Compound, Space group, System, Method, Remark, Result
CaPdAu, C2/m, "Cd substituting for Au, 1 in 12", HSE06, -, substitution energy 0.3 eV
Pt3CuAl6, P3m1, -, PBEsol, -, formation energy -0.8 eV/atom
KCa2O6I, R3, "neutral Ca(I), 40-atom cell, chemical potentials of the pure elements", HSE06, doubtful: it includes the strain energy of another functional's geometry, formation energy 3.6 eV
ScCuB, Cmcm, "neutral B vacancy, 30-atom cell, from the pure elements", r2SCAN+rVV10, doubtful: it includes the strain energy of another functional's geometry, formation energy 2.7 eV
LaYSeS, R3m, "(11-20) facet, thickness t = 8.0 Å", LDA, -, work function 2.9 eV
Zr4AgZn, P4/mmm, "neutral Zn(Zr) (13-fold site), 24-atom cell, chemical potentials of the pure elements", r2SCAN, -, formation energy 0.1 eV
Co3Se4O10Cl2, C2/m, "neutral H interstitial, 38-atom cell", PBEsol, -, net spin moment of the cell 17 μB; largest spin moment on one atom 2.439 μB
MnCoGa, I4mm, "(100) facet, thickness t = 5.9 Å", PBEsol+DMFT, -, largest lasting moment of a d shell in the paramagnet 3.753 μB; largest instantaneous moment of a d shell 3.856 μB
Ba5Sr2Ca5, C2/m, "neutral Sr vacancy, 36-atom cell", HSE06, -, density of states within about 0.4 eV of the Fermi level 1.244 states/eV per atom
La2O, P4/mmm, -, PBEsol, -, density of states within about 0.2 eV of the Fermi level 0.945 states/eV per atom; mean Fermi velocity 4.248 10⁵ m/s
InAlAsSb, Pmn21, "(100) facet, thickness t = 6.5 Å", PBEsol, -, ionization potential 5.2 eV
HfSb2, Pnnm, "(010) surface, 11.2 Å film", PBEsol, -, density of states within about 0.2 eV of the Fermi level 0.619 states/eV per atom